Simulation summary

According to r2SCAN, GaPdMg5 (space group P4/mmm) has a near-Fermi-level density of states (DOS, window half-width ≈ 0.2 eV) of 0.311 states/eV per atom.